DFT results

At the PBE level, orthorhombic InAs (Pmmn) shows an electronic DOS in a window of about ±0.2 eV centered on the Fermi energy of 0.359 states/eV per atom and a relative energy vs. the sphalerite-type polymorph of 263.8 meV atom⁻¹.

According to r2SCAN, cubic Ta₃Ga (Pm3̄n) has an electronic DOS in a window of about ±0.2 eV centered on the Fermi energy of 1.322 states/eV per atom.

At the PBE level, hexagonal LiPbSi (P6₃/mmc) (remark: doubtful) shows an electronic DOS in a window of about ±0.2 eV centered on the Fermi energy of 0.379 states/eV per atom.

At the WC level, a sheet of TiSnSe4 (on the lattice of HfSnSe4) (remark: doubtful) shows an electronic DOS in a window of about ±0.2 eV centered on the Fermi energy of 0.299 states/eV per atom.

According to LDA, monoclinic Ru₃Mo₅ (C2/m) has an electronic DOS in a window of about ±0.2 eV centered on the Fermi energy of 1.019 states/eV per atom.

At the PBE level, CuO (P42/mmc) (+2.4% biaxial strain in the (001) plane) shows an electronic DOS in a window of about ±0.2 eV centered on the Fermi energy of 0.537 states/eV per atom and an average Fermi velocity of 3.086 10⁵ m/s.

According to PBE, tetragonal WReO₆ (P4/mmm) has an electronic DOS in a window of about ±0.2 eV centered on the Fermi energy of 0.173 states/eV per atom.

According to LDA, rhombohedral NbTi₃C₄ (R3̄m) (under biaxial strain of +2% in the (0001) plane) has an electronic DOS in a window of about ±0.2 eV centered on the Fermi energy of 0.246 states/eV per atom, an E_strain of 14.35 meV atom⁻¹ and an average in-plane stress (σ_xx + σ_yy)/2 (tensile > 0) of 11.36 GPa.

At the r2SCAN level, tetragonal Al₂NP (P4̄m2) (with the lattice vectors of Ga₂NP) (remark: doubtful) shows an electronic DOS in a window of about ±0.2 eV centered on the Fermi energy of 0.035 states/eV per atom.

According to vdW-DF-cx, rhombohedral AlNbCSi (R3m) has an electronic DOS in a window of about ±0.2 eV centered on the Fermi energy of 0.283 states/eV per atom and an average Fermi velocity of 5.824 10⁵ m/s.

According to r2SCAN, hcp Fe has an electronic DOS in a window of about ±0.2 eV centered on the Fermi energy of 1.116 states/eV per atom and an average Fermi velocity of 3.981 10⁵ m/s.

According to GFN1-xTB (tight binding), trigonal TiPtSe₄ (P3̄m1) (+2% equibiaxial strain in (0001), other strain components zero) (remark: doubtful: it relaxed to a cell whose proportions differ from the given one's by over 8%) has an electronic DOS in a window of about ±0.2 eV centered on the Fermi energy of 0.836 states/eV per atom, an E_strain of 6.741 meV atom⁻¹ and an average in-plane stress (σ_xx + σ_yy)/2 (tensile > 0) of 2.760 GPa.

According to RPBE, hexagonal RhCuAl₆ (P6̄m2) (external pressure of 2.5 GPa) has an electronic DOS in a window of about ±0.2 eV centered on the Fermi energy of 0.355 states/eV per atom.

According to PBEsol, Cu2AuBi (F-43m) has an electronic DOS in a window of about ±0.2 eV centered on the Fermi energy of 0.471 states/eV per atom and an average Fermi velocity of 7.252 10⁵ m/s.

According to MS2, hexagonal WBiF (P6̄m2) (external pressure of 1 GPa) has an electronic DOS in a window of about ±0.2 eV centered on the Fermi energy of 1.127 states/eV per atom.

According to LDA, GeZnO2 (P-4m2) (on the lattice of CdZnO2) (remark: doubtful) has an electronic DOS in a window of about ±0.2 eV centered on the Fermi energy of 0.021 states/eV per atom.

According to PBE, orthorhombic PtNi₅ (Pmmm) (uniaxial strain ε = -2% along [001]) has an electronic DOS in a window of about ±0.2 eV centered on the Fermi energy of 1.614 states/eV per atom, a spin polarisation near the Fermi level of -75.04 %, a maximum site-projected spin moment of 0.691 Bohr magnetons, an E_strain of 3.662 meV atom⁻¹ and a stress along the uniaxial loading direction (positive for tension) of -5.144 GPa.

According to PBE, tetragonal TlAlAs₂ (P4/mmm) (external pressure of 1.5 GPa) (remark: doubtful) has an electronic DOS in a window of about ±0.2 eV centered on the Fermi energy of 0.375 states/eV per atom.

According to SCAN, cubic PdCuNiSn (F4̄3m) (external pressure of 7.5 GPa) has an electronic DOS in a window of about ±0.2 eV centered on the Fermi energy of 0.456 states/eV per atom and an average Fermi velocity of 7.655 10⁵ m/s.

According to PBE, hexagonal CrAl₂ (P6/mmm) has an electronic DOS in a window of about ±0.2 eV centered on the Fermi energy of 0.701 states/eV per atom and an average Fermi velocity of 2.580 10⁵ m/s.

At the PBE+D3(BJ) level, Zr2Se3Te (Cm) (-1% biaxial strain in the (100) plane) (remark: doubtful) shows an electronic DOS in a window of about ±0.2 eV centered on the Fermi energy of 0.175 states/eV per atom.

At the SCAN level, Nb2W (Fmmm) shows an electronic DOS in a window of about ±0.2 eV centered on the Fermi energy of 0.863 states/eV per atom and an average Fermi velocity of 5.935 10⁵ m/s.

At the PBEsol level, orthorhombic ordered TaW₀.₅Mo₀.₅P₂ (Pmm2) shows an electronic DOS in a window of about ±0.2 eV centered on the Fermi energy of 0.429 states/eV per atom.

At the LDA level, CoAl5 (P4/mmm) shows an electronic DOS in a window of about ±0.2 eV centered on the Fermi energy of 0.446 states/eV per atom.